[HSE06 on r2SCAN geometries] amorphous form of InGaZnO₄, H atom (of a hydroxyl; nearest O at 0.979 and 2.01 Å; its O has Zn at 1.91 Å (which has 4 O), Ga at 2.13 Å (5 O), In at 2.31 Å (6 O)) at interstitial H (charge +1; as a hydroxyl; nearest metals Zn at 2.2 Å, In at 2.5 Å, In at 2.6 Å, Ga at 2.6 Å and In at 2.7 Å) (remark: such values missed their lab check, which had only other elements; a learned potential made the glass): quadrupolar coupling C_Q(²H) = 0.254 MHz, asymmetry parameter of the nuclear quadrupole interaction = 0.03